First-principles data

r2SCAN+rVV10 run on α-cristobalite SiO₂(101) surface with 4.9 single silanol groups per nm², band of the Si-O stretch of O bonded to B and Si (mixed with the B-O stretch of OH bonded to B and Hf; one mode per cell) at the reacting site after the step B-O-H* + HfCl4 → B-O-HfCl3* + HCl (earlier: BCl3 binds at O-H and loses Cl as HCl, then H2O replaces the grafted group's Cl with OH, releasing HCl (twice)), 1.6 nm² cell (remark: not checked against measurements; the product may have lower forms) finished: out-of-plane IR intensity per cell = 0.1 km/mol